{"formula": "bare Co(0001)", "case": "reaction MoO2Cl2 → MoO2Cl* + Cl* at a full inhibitor layer of acetic acid (bound by AcOH → C2H3O2* + ½ H2; 6.8 per nm²), less one molecule per cell,, 1.47 nm² cell", "xc": "r²SCAN+rVV10", "remark": "the inhibitors move aside, over an unknown barrier", "Bader charge on the reacting Mo atom in the transition state [e]": 2.09, "Bader charge on the reacting Cl atom in the transition state [e]": -0.59}
{"formula": "(001)-oriented monoclinic HfO2 between (001)-oriented TaN electrodes", "case": "added O atom (bonded to 5 Ta at 2.11 to 2.54 Å; in the electrode's outer plane) at O on N's site (in the electrode's outer plane) in a stack", "xc": "LAK ΔSCF on r²SCAN geometries", "remark": "atoms' shifts narrowly missed their lab check; one small model of the interface; the stack has a lower, rebuilt form; the oxide's binding energies are probably too high", "O 1s binding energy relative to the Fermi level, calibrated to one measured line [eV]": 531.67}
{"formula": "unsupported (110) nanosheet comprising 4 cationic layers of orthorhombic Pbcn-Hf0.5Zr0.5O2", "case": "indexed with a = 5.0 Å, b = 5.7 Å, c = 5.2 Å, alternating Hf/Zr layers, no adsorbates", "xc": "r²SCAN+rVV10", "remark": "not checked against measurements", "surface energy (mean of both faces) [J m⁻²]": 1.75, "ΔE_tot w.r.t. the bulk P21/c phase [meV per cation]": 667.7, "energy of the parent bulk crystal relative to the bulk monoclinic (P21/c) phase [meV per cation]": 131.8, "abs(E_vac(top face) − E_vac(bottom face)) [eV]": 0.00}
{"formula": "bare ruthenium(0001)", "case": "reaction Et2S → C4H9S* + H* (by C-H scission; Et2S = diethyl sulfide), surface cell area 1.01 nm²", "xc": "r²SCAN+rVV10", "Bader charge on the reacting Ru atom in the transition state [e]": 0.07, "Bader charge on the reacting C atom in the transition state [e]": -0.22, "Bader charge on the reacting H atom in the transition state [e]": -0.01}
{"formula": "a free-standing (101) film of 5 cation layers cut from tetragonal (P42/nmc) ZrO2", "case": "indexed on a 3.6 × 3.6 × 5.2 Å cell, with 4 × (O replaced by 2 F) on each face per 45 Å² cell", "xc": "r²SCAN+rVV10", "remark": "not checked against measurements", "energy of the parent bulk crystal relative to the bulk monoclinic (P21/c) phase [meV per cation]": 60.9}
{"formula": "orthorhombic Ni2Si", "sg": "Pnma", "case": "migration of the H interstitial, [100] direction, where diffusion is slowest, tunnelling not included", "xc": "PBEsol + harmonic transition-state theory on rescaled r²SCAN geometries and vibrations", "remark": "not checked against measurements; reaching this path from the most stable site may cost more", "common logarithm of the diffusion constant in m² s⁻¹ at 100 °C": -13.8, "common logarithm of the diffusion constant in m² s⁻¹ at 400 °C": -10.3, "common logarithm of the diffusion constant in m² s⁻¹ at 800 °C": -8.8, "activation energy for diffusion from the Arrhenius slope at 400 °C [eV]": 0.57, "log10 of the diffusion pre-exponential factor D0 (m²/s) at 400 °C": -6.1}
{"formula": "the reaction RhCp(CO)2* → Rh(cyclo[CCHCHCHCH])(CO)2* + H* on Rh(111) precovered with 5.1 O per nm²", "case": "1.57 nm² cell", "xc": "rev-vdW-DF2", "TS C···H distance (bond cleavage) [Å]": 1.63, "absolute value of the transition-state imaginary frequency, frozen slab [1/cm]": 693, "net atomic Bader charges summed over the adsorbate in the transition state [e]": 0.01, "ZPE difference between transition state and initial state [eV]": -0.17}
{"formula": "TiO2 (anatase, 8 f.u.) with 1 of the Ti sites occupied by Ba and 1 of the O sites vacant", "case": "energetically most favorable arrangement found, stress-free cell (P1), referred to ideal anatase axes with a ≤ b, mechanically clamped single-domain response at 0 K", "xc": "PBEsol", "remark": "the same calculation in r2SCAN+rVV10 missed its lab check; the anatase cell is probably only metastable; the anatase cell is partly reconstructed; a very soft mode makes the permittivity uncertain along one axis; functionals disagree over twofold along one direction; functionals give different space groups; the cell is polar, so this may be a frozen ferroelectric's response", "avg. static dielectric constant κ": 127, "static relative permittivity along the a axis": 321, "total (electronic + ionic) dielectric constant along b": 36.4, "static dielectric constant along c": 22.9}
{"formula": "cubic RuSi", "sg": "Pm-3m", "case": "off-center O on the Ru site", "xc": "LAK + defect scattering theory", "remark": "not checked against measurements; may not be converged with the cell's size", "Δρ0/c in the dilute limit [μΩ cm per at.%]": 11.4}
{"formula": "diamond cubic Si", "sg": "Fd-3m", "case": "Te on Si's site next to interstitial N, charge +1, Cs symmetry, local vibrational mode: the 2nd highest of 3", "xc": "r2SCAN", "fraction of the mode's kinetic energy localized on the defect's N atom": 0.64, "kinetic energy distribution (KED) fraction for one silicon atom 1.74 Å from the defect's nitrogen": 0.25, "kinetic energy distribution (KED) fraction for one silicon atom 1.76 Å from the defect's nitrogen": 0.06, "kinetic energy distribution (KED) fraction for one silicon atom 1.71 Å from the defect's nitrogen": 0.04, "angle between ⟨111⟩ and the displacement of the defect N atom [°]": 27}
{"formula": "non-polar orthorhombic HfO2 (space group Pbcn) doped with 12.5 cat.% In and charge-balanced by oxygen vacancies on 3.12% of oxygen sites", "case": "stress-free, Hf28In4O62 SQS supercell, one configuration", "xc": "r²SCAN+rVV10", "volume per cation site [Å³]": 36.52}
{"formula": "gas-phase ion-pair formation e⁻ + GaHMeCl → GaMeCl⁺ + H⁻ + e⁻", "xc": "CCSD(T)//ωB97X-D3(BJ)", "remark": "not checked against measurements", "0 K thermochemical threshold energy [eV]": 9.63}